{"compound": "Ba6PtP2", "space_group": "C2/m", "method": "r²SCAN+rVV10", "net moment [μB per atom]": 0.0}
{"compound": "PaI2Br2", "space_group": "Cmmm", "method": "r²SCAN+rVV10", "net moment [μB per atom]": 0.0}
{"compound": "VWO4", "space_group": "Cmcm", "method": "r²SCAN+U", "net moment [μB per atom]": 0.5}